| Formula | Symmetry | Case | Method | Result |
|---|---|---|---|---|
| V-W-Al compound V$_2$WAl | P4$_2$/mmc | - | PET-OMat-S (machine-learned potential) | bulk modulus 178 GPa |
| Pd-Pb compound Pd$_3$Pb$_4$ | R$\bar{3}$m | same cell size and shape as Pd$_3$Sn$_4$ | optB88-vdW | density of states within about 0.2 eV of the Fermi level 0.386 states/eV per atom |